First-principles data

| Compound | Symmetry | Theory | Remark | ΔE_f [eV per atom] |
|---|---|---|---|---|
| Cd5STe4 | R3m | PET-MAD-S 1.6 (machine-learned potential) | - | -0.60 |
| Cu4Zn2Si2Se7S | Pm | r2SCAN+rVV10+SOC | doubtful: it includes the strain energy of another functional's geometry | -0.50 |
| Ga4AlBN6 | R3 | PBEsol | - | -0.73 |
| KSbSe2 | C2/c | r2SCAN | - | -0.82 |
| BaAg2AlS4 | I222 | PBEsol | - | -0.97 |
| FrRuF6 | R-3 | MS-PBEl | - | -2.07 |
| TaHfC2 | R3m | BEEF-vdW | doubtful: it includes the strain energy of another functional's geometry | -0.57 |
| BeHgS2 | Pmc21 | LDA | - | -0.67 |
| YGaCu2Te4 | P2/m | PBEsol | - | -0.43 |
| Co2RhAl3 | P4/mmm | MACE-MPA-0 (machine-learned potential) | - | -0.76 |
| ordered Cd0.75Hg0.25Se0.25Te0.75 | R3m | PET-OMAD-S (machine-learned potential) | - | -0.34 |
| Fe3Al2Sn | P-3m1 | HSE06 | - | 0.13 |